DFT results

A neutral Au-on-V antisite in Hf2VAuC [P4/mmm] (30-atom cell, from the pure elements) was studied in SevenNet-0 (machine-learned potential), where its ΔEf equals 0.5 eV.
Al3CaGe [P1] was studied in PBEsol, where its DOS near EF (about ±0.4 eV) equals 0.420 states/eV per atom, its shear modulus (VRH average) equals 7.84 GPa, its aggregate Young's modulus Y (VRH) equals 22.51 GPa and its Hill-averaged Poisson ratio equals 0.436.